First-principles data

compound; space group; case; theory; remark; result
TiRh2Al; I4/mmm; (100) surface, 8.2 Å film; r²SCAN; -; density of states within about 0.2 eV of the Fermi energy 0.668 states/eV per atom
Mg2Ir3Zn3; Amm2; (010) surface, 11.8 Å film; DFT-LDA; -; density of states within about 0.2 eV of the Fermi energy 0.484 states/eV per atom
Pt5NiCu4; P4/mmm; (110) surface, 7.7 Å film; HSE; -; "density of states within about 0.2 eV of the Fermi energy 0.300 states/eV per atom; degree of spin polarisation around EF 5.08 %; largest single-site spin moment (m_max) 1.430 μB"
Ta2RuCoSi2; R-3m, No. 166; (11-20) face, 5.9 Å slab; HSE; -; density of states within about 0.2 eV of the Fermi energy 0.535 states/eV per atom
PtZn3; I4/mmm; -; GGA-PBEsol; -; density of states within about 0.2 eV of the Fermi energy 0.285 states/eV per atom
LaIrZn; -; (11-20) film, about 11 Å thick, with Pt for the outermost Ir; GGA-PBEsol; -; density of states within about 0.2 eV of the Fermi energy 0.687 states/eV per atom
Y5Cu4Al; P4/mmm; (110) surface, 4.9 Å film; r²SCAN; -; density of states within about 0.2 eV of the Fermi energy 1.159 states/eV per atom
Ni2GaSi; P4/mmm, No. 123; (110) face, 3.9 Å slab; r²SCAN; -; density of states within about 0.2 eV of the Fermi energy 0.400 states/eV per atom
CuCoS2; -; (11-20) thin film, ~12 Å thick, indexed on the ordered crystal's axes, outermost Co replaced by Cd; r²SCAN; -; density of states within about 0.2 eV of the Fermi energy 0.475 states/eV per atom
Mo5Ag; P2/m; -; GGA-PBEsol; -; "density of states within about 0.2 eV of the Fermi energy 0.629 states/eV per atom; modulus of rigidity (Hill average) 77.47 GPa; Hill Young's modulus EH 209.9 GPa; Voigt-Reuss-Hill Poisson ratio ν_VRH 0.355; speed of sound (longitudinal, polycrystalline) 5.735 km/s; aggregate shear-wave velocity VS 2.722 km/s"
HfPt7; I4/mmm, No. 139; (100) face, 9.9 Å slab; HSE; -; density of states within about 0.2 eV of the Fermi energy 0.521 states/eV per atom
YTi2Rh3; P4/mmm, No. 123; -; r2SCAN+SOC; -; density of states within about 0.2 eV of the Fermi energy 0.592 states/eV per atom
Ta2V2CN3; P3m1, No. 156; (11-20) face, 4.7 Å slab; r²SCAN; -; density of states within about 0.2 eV of the Fermi energy 0.415 states/eV per atom
AgSn2Sb; R-3m; (11-20) surface, 8.4 Å film; r2SCAN+SOC; doubtful; density of states within about 0.2 eV of the Fermi energy 0.461 states/eV per atom
Pt5In; Cmmm; (010) surface, 17.9 Å film; optB88-vdW; -; density of states within about 0.2 eV of the Fermi energy 0.943 states/eV per atom
Fe3Ga2; R-3m, No. 166; (11-20) face, 4.0 Å slab; PBEsol+SOC; -; "density of states within about 0.2 eV of the Fermi energy 0.901 states/eV per atom; largest single-site spin moment (m_max) 2.540 μB; largest single-atom μ_orb (magnitude) 0.082 μB"
NdZnAsO; P4/nmm, No. 129; -; PBEsol+SOC; -; "density of states within about 0.2 eV of the Fermi energy 1.054 states/eV per atom; largest single-site spin moment (m_max) 2.835 μB; largest single-atom μ_orb (magnitude) 2.220 μB"
Rh5Al; Cmmm, No. 65; (100) face, 11.3 Å slab; DFT-LDA; -; density of states within about 0.2 eV of the Fermi energy 1.344 states/eV per atom
Nb3Te2; I4/mmm, No. 139; -; vdW-DF3-opt2; -; density of states within about 0.2 eV of the Fermi energy 0.501 states/eV per atom
Co2AuCu3Sn6; P312; (11-20) surface, 7.0 Å film; HSE; -; density of states within about 0.2 eV of the Fermi energy 0.279 states/eV per atom
Ti3InS6; R-3, No. 148; (11-20) face, 8.7 Å slab; rev-vdW-DF2; doubtful; density of states within about 0.2 eV of the Fermi energy 0.469 states/eV per atom
TiV2Ru; F-43m, No. 216; (110) face, 6.4 Å slab; r2SCAN+SOC; -; density of states within about 0.2 eV of the Fermi energy 1.357 states/eV per atom
Nb5Ir4Pd; P4/mmm, No. 123; (101) face, 11.2 Å slab; r2SCAN+SOC; -; density of states within about 0.2 eV of the Fermi energy 0.796 states/eV per atom
Au8CuIn2; Immm, No. 71; (001) face, 11.8 Å slab; r²SCAN; -; density of states within about 0.2 eV of the Fermi energy 0.352 states/eV per atom
LaIr2GaGe; P4/nmm, No. 129; (100) face, 10.5 Å slab; HSE; -; density of states within about 0.2 eV of the Fermi energy 0.434 states/eV per atom
K4PdAs2; R-3m, No. 166; -; GGA-PBEsol; -; density of states within about 0.2 eV of the Fermi energy 0.796 states/eV per atom
SrAl; P6_3/mmc, No. 194; -; OFR2; -; density of states within about 0.2 eV of the Fermi energy 0.578 states/eV per atom
MnFe2Pt8; C2/m; (001) surface, 11.8 Å film; vdW-DF2; -; "density of states within about 0.2 eV of the Fermi energy 0.932 states/eV per atom; degree of spin polarisation around EF -10.73 %; largest single-site spin moment (m_max) 3.621 μB"
SrAuP; I-4m2, No. 119; (100) face, 4.3 Å slab; r²SCAN; doubtful; density of states within about 0.2 eV of the Fermi energy 0.315 states/eV per atom
Sc4IrCu2Al; R-3m, No. 166; (10-10) face, 6.6 Å slab; HSE; -; density of states within about 0.2 eV of the Fermi energy 0.500 states/eV per atom
LaYAgAl; P4mm, No. 99; (110) face, 10.1 Å slab; r2SCAN+SOC; -; density of states within about 0.2 eV of the Fermi energy 0.831 states/eV per atom
Np2Ni2In; P4/mbm, No. 127; (100) face, 10.5 Å slab; r²SCAN; not the ground state; "density of states within about 0.2 eV of the Fermi energy 0.962 states/eV per atom; degree of spin polarisation around EF 38.61 %; largest single-site spin moment (m_max) 3.974 μB"